DFT results

## Fe2GaN [P21]
DFT (PBE) results
remark: doubtful: it includes the strain energy of another functional's geometry
energy of formation: 0.06 eV/atom

## CuPt-ordered InGaSb2
DFT (PBEsol) results
energy of formation: -0.08 eV/atom